| formula | space group | case | functional | work function (of the face with B) [eV] |
|---|---|---|---|---|
| cubic TiN (titanium(III) nitride) | Fm-3m, cubic | (100) cleavage through a layer of interstitial B, B at 2.79 atoms per nm² = 1 per 4 primitive cells of the plane, no net charge, cut between atomic planes spaced 2.12 Å, Ti+N on both sides, relaxed cleaved surface carrying B | r2SCAN | 4.93 |